Simulation summary

- hexagonal close-packed aluminum, under 5 GPa: SevenNet-0 (machine-learned potential) enthalpy relative to the bcc phase -51.75 meV per atom